Simulation summary

[RPBE//r2SCAN+rVV10] H-terminated Ge(100)-(2×1), one H per dimer atom, with 4.7 HCl per nm² adsorbed, reaction HCl(g) → HCl(surface, split or whole), surface area of 1.28 nm² per cell (remark: r2SCAN+rVV10 missed its lab check on metals; a rebuilt layer, which a real surface needn't reach): mean reaction energy (from zero up to this coverage) = -0.12 eV, mean reaction energy (from 3.1 per nm² up to this coverage) = -0.18 eV
[RPBE//rev-vdW-DF2] reaction HI* → H* + I* on Mo(110) precovered with 2.3 (Cp) per nm², in-plane cell area 1.75 nm² (remark: any barrier to entering the layer is left out; the saddle is mainly another motion than the bond's breaking): energy of the transition state relative to the gas-phase reactant = 0.09 eV
[PBE0-D3(BJ)/SMD//B3LYP-D4] H₃PO₄-assisted Si(NH₂)₂F-NH₂ + H2O reaction (aqueous Si–N cleavage, silicon nitride cluster model), microsolvated by 3 extra waters, 1 mol/L etchant, associative route (remark: this method missed its lab check; another of the molecules may react from a side branch more easily; ωB97M-V's Si-N barriers are far below those from measured etch rates): Gibbs energy barrier at 25 °C (largest rise from the reactants or any minimum reached first) = 51.0 kJ/mol, log10 of the Eyring rate per bond in s⁻¹ (25 °C, 1 mol/L of etchant) = 3.9
[r2SCAN] AlN, defect pair of C incorporated on the N sublattice and Li incorporated on the Al sublattice, charge -1, atom: C with 3 Al at 1.93 Å and 1 Li at 2.49 Å, part of the defect: Bader charge of C (ground state) = -1.87 e
[harmonic transition-state theory on optB88-vdW//rev-vdW-DF2] surface reaction CHC(ads) → C2(ads) + H(ads) on RhAl(110) (Al/Rh termination, Al precoverage 15.8 nm⁻²), in-plane cell area 1.01 nm² (remark: the same calculation in rev-vdW-DF2 missed its lab check on clean surfaces' barriers; the surface itself rearranges): log10 of the backward rate constant in s⁻¹ (300 °C, per site at unit coverages) = 4.3
[r2SCAN-D4/SMD//B3LYP-D4] the aqueous oxidation of the Ge-Si bond of GeH(OH)2-SiH3 (a cluster model of SiGe) by H2O2 with HF, 3 further explicit waters, etchant at 1 mol/L, its parts already together, multistep oxidation (remark: this method missed its lab check): Gibbs energy of the reactant complex relative to the separated reactants (25 °C) = 5.0 kJ/mol, Gibbs energy of the first transition state relative to the separated reactants (Si-F forms, Ge-Si breaks and 4 H transfers, 25 °C) = 45.0 kJ/mol, Gibbs energy of the first intermediate relative to the separated reactants (with the bond broken and nothing in its place, 25 °C) = 12.5 kJ/mol, Gibbs energy of the second intermediate relative to the separated reactants (with the bond broken and nothing in its place, 25 °C) = 6.8 kJ/mol, Gibbs energy of the third transition state relative to the separated reactants (2 H transfers, 25 °C) = 10.1 kJ/mol, Gibbs energy of the third intermediate relative to the separated reactants (with the bond broken and nothing in its place, 25 °C) = 8.0 kJ/mol
[HSE06 on r2SCAN geometries] amorphous indium-gallium oxide (1:1 In:Ga), Ga atom (bonded to 4 O; 3.48 Å from the defect) at an O vacancy (charge +2; the missing O was bonded to 3 Ga; nearest metals Ga at 2.2 Å, Ga at 2.2 Å, Ga at 2.8 Å, Ga at 2.9 Å and Ga at 3.5 Å) (remark: such values missed their lab check; a learned potential made the glass): quadrupole coupling C_Q of ⁷¹Ga = -13.9 MHz
[LDA] (Mg, W) co-doped anatase TiO₂ (1 Mg_Ti + 1 W_Ti in 16 f.u.), minimum-energy configuration found, stress-free cell, Pmm2 symmetry, a ≤ b referred to the ideal anatase cell, single domain at 0 K, mechanically clamped (remark: the same calculation in r2SCAN+rVV10 missed its lab check): permittivity between fields of ±1 MV/cm (along a) = 56.1, polarization induced by 1 MV/cm (along a) = 4.88 μC/cm², energy density stored at 1 MV/cm (along a) = 2.41 J/cm³